First-principles data

Calculations on the band of the bend of OH bonded to Hf and Si (mixed with the Si-O stretch of OH bonded to Si; bend of OH bonded to Si; the higher in wavenumber of 2 such; 2 modes per cell) at the reacting site before the step Hf-O-H* + ZrCl4 → Hf-O-ZrCl3* + HCl (earlier: HfCl4 binds at O-H and loses Cl as HCl, then H2O replaces the grafted group's Cl with OH, releasing HCl (three times)) on α-cristobalite SiO2(101) with 4.9 single silanols per nm² (1.6 nm² cell) with PBEsol (remark: not checked against measurements) yield an I_IR per cell (E ⊥ surface) of 280 km/mol.

With rev-vdW-DF2, we obtain for the band of the N-H stretch of hydrogen-bonded NH bonded to two Si (2 modes per cell) on amorphous Si3N4 with 4.3 F and 4.3 NH per nm² (1.2 nm² cell) (remark: not checked against measurements; one small patch, and a learned potential made the glass) an I_IR per cell (E ⊥ surface) of 25 km/mol.

Calculations on the band of the bend of SiH bonded to Ge and two Si (2 modes per cell) at the reacting site before the step GeH3* → GeH* + H2(g) (at two bonded surface atoms (Ge-GeH3 and Ge-H)) on Si(110) with adsorbed H covering the rest of the surface (1.3 nm² cell) with r2SCAN+rVV10 (remark: not checked against measurements) yield an I_IR per cell (E ⊥ surface) of 1.1 km/mol.

With r2SCAN+rVV10, we obtain for the band of the antisymmetric C-H stretch of CH3 bonded to O (2 modes per cell) at the reacting site before the step OMe* + H* → MeOH (earlier: MeOH dissociates at a bond to H) on Mo(110) (clean) (1.1 nm² cell) (remark: not checked against measurements) an I_IR per cell (E ⊥ surface) of 0.1 km/mol.

Calculations on the band of the bend of CH bonded to two C and Ru (mixed with the C-C stretch of CH bonded to two C and Ru; the 3rd highest in wavenumber of 5 such; 2 modes per cell) at the reacting site after the step O-H* + RuCp2 → O-Ru(C5H5)* + CpH on hydroxylated α-Al2O3(0001) surface with 15.3 bridging OH groups per nm² (1.4 nm² cell) with PBEsol (remark: not checked against measurements; the product may have lower forms; rough, from few k-points) yield an in-plane IR intensity per cell (x + y) of 41 km/mol.

With r2SCAN+rVV10, we obtain for the band of the bend of CH bonded to two C and Ru (mixed with the C-C stretch of CH bonded to two C and Ru; the 4th highest in wavenumber of 6 such; one mode per cell) at the reacting site before the step C5H5* → C5H4* + H* (earlier: Cp is adsorbed alone) on Ru(0001) (clean) (1.0 nm² cell) (remark: not checked against measurements) an I_IR per cell (E ⊥ surface) of 0.0 km/mol.

Calculations on the band of the antisymmetric Mo-O stretch of O bonded to Ga and Mo (one mode per cell) at the reacting site after the step MoO2Cl2 → MoO2Cl* + Cl* on GaAs(110), clean surface (1.4 nm² cell) with PBEsol (remark: not checked against measurements; the product may have lower forms) yield an I_IR per cell (E ⊥ surface) of 0.0 km/mol.

Calculations on the band of the bend of SiH bonded to Cl and two Rh (the higher in wavenumber of 2 such; one mode per cell) at the reacting site before the step SiH2Cl* → SiH2* + Cl* (earlier: SiH2Cl2 dissociates at its bond to Cl) on bare Rh(111) (1.0 nm² cell) with r2SCAN+rVV10 (remark: not checked against measurements) yield an I_IR per cell (E ⊥ surface) of 9.5 km/mol.

With r2SCAN+rVV10, we obtain for the band of the skeletal bend at C bonded to two C, N and two W (mixed with the skeletal bend at CH bonded to two C and two W; skeletal bend at CH bonded to two C and W; the highest in wavenumber of 3 such; one mode per cell) at the reacting site after the step aniline → NHPh* + H* (aniline dissociates at a bond to H) on W(110) (clean) (1.1 nm² cell) (remark: not checked against measurements; the product may have lower forms) an I_IR per cell (E ⊥ surface) of 0.2 km/mol.

With r2SCAN+rVV10, we obtain for the band of the bend of GeH bonded to Ge and two Si (the lower in wavenumber of 2 such; one mode per cell) at the reacting site after the step O-H* + MoO2Cl2 → O-MoO2Cl* + HCl on Si0.5Ge0.5(100), with OH on each dimer's Si and H on its Ge, on alternate sides of the row (1.2 nm² cell) (remark: not checked against measurements; one random arrangement of the alloy; the product may have lower forms) an I_IR per cell (E ⊥ surface) of 0.0 km/mol.

With PBEsol, we obtain for the band of the Ga-O stretch of OH bonded to Ga (one mode per cell) at the reacting site after the step O-AlCl2* + H2O → O-AlCl(OH)* + HCl (earlier: AlCl3 monomer binds at O-H and loses Cl as HCl) on amorphous InGaZnO4 surface with 6.9 OH groups per nm² (1.2 nm² cell) (remark: not checked against measurements; one small patch, and a learned potential made the glass; the product may have lower forms) an I_IR per cell (E ⊥ surface) of 11 km/mol.

With rev-vdW-DF2, we obtain for the band of the bend of NH bonded to three Ga (the lower in wavenumber of 2 such; one mode per cell) at the reacting site before the step N-H* + HfCl4 → N-HfCl3* + HCl on GaN(10-10), with one NH2 on each top Ga and one H on each top N (1.0 nm² cell) (remark: not checked against measurements) an I_IR per cell (E ⊥ surface) of 0.1 km/mol.

With PBEsol, we obtain for the band of the O-H stretch of OH bonded to Hf and La (one mode per cell) at the reacting site after the step O-H* + O-HfCl3* → (O)2HfCl2* + HCl (earlier: HfCl4 binds at O-H and loses Cl as HCl) on hydroxylated hexagonal La2O3(0001) with 10.0 × 10¹⁴ OH per cm² (1.2 nm² cell) (remark: not checked against measurements; one of several forms of this termination; the product may have lower forms; rough, from few k-points) an in-plane IR intensity per cell (x + y) of 15 km/mol.

With r2SCAN+rVV10, we obtain for the band of the antisymmetric Hf-O stretch of OH bonded to three Hf (mixed with the antisymmetric Hf-O stretch of OH bonded to two Hf; one mode per cell) at the reacting site after the step O-H* + HfCl4 → O-HfCl3* + HCl on OH-terminated monoclinic HfO2(001) (7.6 bridging OH nm⁻²) (1.1 nm² cell) (remark: not checked against measurements; the product may have lower forms; less sure, as it couples to atoms that were held) an I_IR per cell (E ⊥ surface) of 8.7 km/mol.

Calculations on the band of the symmetric Al-Mo stretch of Mo bonded to four Al and four Cl (mixed with the motion of the slab's own bonds; Al-Cl stretch of Cl bonded to Al and Mo; one mode per cell) at the reacting site before the step MoCl4* → MoCl3* + Cl* (earlier: MoCl5 dissociates at its bond to Cl) on bare Al(111) (1.1 nm² cell) with rev-vdW-DF2 (remark: not checked against measurements) yield an I_IR per cell (E ⊥ surface) of 0.3 km/mol.